Calculated properties

formula & case & theory & remark & result \\
\hline
W (110), bare & reaction C2H5S* → C2H5* + S* at a full inhibitor layer of diethyl disulfide (bound by Et2S2 → 2 C2H5S*; 2.7 per nm²), cell footprint 1.48 nm² & RPBE//r2SCAN+rVV10 & r2SCAN+rVV10 missed its lab check on layers' densities and losses; the products may lie far above their lowest places & reaction energy with products adsorbed -0.50 eV \\
amorphous HfO2 with 6.7 OH per nm² & reaction O-H* + Hf(OiPr)4 → O-Hf(OiPr)3* + iPrOH (Hf(OiPr)4 = tetraisopropoxohafnium) at a full inhibitor layer of aniline (bound by aniline + OH* → C6H6N* + H2O; 4.2 per nm²), less one molecule per cell,, 1.19 nm² cell, gas at 10 Pa & transition-state theory on rev-vdW-DF2//r2SCAN+rVV10 & not checked against measurements; crowded by its periodic images; from a constrained structure, not a true saddle; one patch of a glass that a learned potential made; the true top may be higher; with estimated vibrations & base-10 logarithm of the unimolecular rate constant from the adsorbed state in s⁻¹ at 250 °C 1.1 \\
dehydrated a-SiO$_{2}$ (1.4 free OH nm⁻², strained and exposed Si) & reaction C6H6N* + H2 → aniline + H* at a full inhibitor layer of aniline (bound by aniline → C6H6N* + H*; 1.4 per nm²), 1.45 nm² surface unit cell, gas-phase pressure of 10 Pa & transition-state theory on rev-vdW-DF2//r2SCAN+rVV10 & r2SCAN+rVV10 missed its lab check on layers' densities and losses; a higher saddle may lie on the way; a lower path may exist; one patch of a glass that a learned potential made; the slab has a lower form & lg(r$_{net}$ / s⁻¹) per site, competing pathways excluded, T = 150 °C -24.4; lg(r$_{net}$ / s⁻¹) per site, competing pathways excluded, T = 250 °C -19.2; lg(r$_{net}$ / s⁻¹) per site, competing pathways excluded, T = 350 °C -15.7; lg(r$_{net}$ / s⁻¹) per site, competing pathways excluded, T = 450 °C -13.2 \\
Ru (0001), bare & tetrakis(dimethylamido)hafnium adsorbed on a full inhibitor layer of 1-octanethiol (bound by OctSH → C8H17S* + ½ H2; 5.7 per nm²), cell footprint 1.57 nm² & optB88-vdW//r2SCAN+rVV10 & not checked against measurements & E$_{ads}$ of the molecule (negative = bound) -0.70 eV \\
pristine (100) surface of TiN & reaction AlHMe2 → C2H6Al* + H* (by C-H scission, on the surface's metal atoms; AlHMe2 = hydridodimethylaluminium) at a full inhibitor layer of butanethiol (bound by BuSH → C4H9S* + ½ H2; 5.6 per nm²), less one molecule per cell,, cell footprint 1.78 nm² & r2SCAN+rVV10 & not checked against measurements; from a constrained structure, not a true saddle; the inhibitors move aside, over an unknown barrier; the reference layer relaxed to a lower form & saddle-point energy relative to the isolated reactants 0.17 eV; reaction barrier from the adsorbed state 1.34 eV; change in transition-state energy due to the inhibitor (inhibited − uninhibited, most favorable site on each) 0.91 eV \\
bare Cu(100) & reaction Hf(NMe2)4 → C8H23HfN4* + H* (by C-H scission; Hf(NMe2)4 = tetrakis(dimethylamido)hafnium) at a full inhibitor layer of aniline (bound by aniline → C6H6N* + ½ H2; 3.9 per nm²), 1.01 nm² cell, gas at 10 Pa & transition-state theory on rev-vdW-DF2//r2SCAN+rVV10 & not checked against measurements; with estimated vibrations & Arrhenius activation energy of the reaction from the adsorbed state at 250 °C 1.88 eV; base-10 logarithm of the unimolecular rate constant from the adsorbed state in s⁻¹ at 250 °C -8.3; log k$_{b}$ (base 10, backward reaction, s⁻¹) at 250 °C 4.9; log10 of the reaction probability at 250 °C -21.9 \\